At the r2SCAN on r2SCAN+rVV10 geometries level, a surface Ir atom (bonded to 9 Ir, and to C of the adsorbate; 0.2 Å above the adsorbate-free surface's top heavy atom; one of 2 alike) beside reacted W(CO)6 (split into C4O4W (on Ir) and 2 × CO (on Ir)) on bare Ir(111) (coverage 0.98 per nm²) (remark: other products may be lower) shows a Bader charge of Ir (ground state) of 0.10 e and a Bader charge of Ir (with the core hole, counting its charge) of -0.06 e.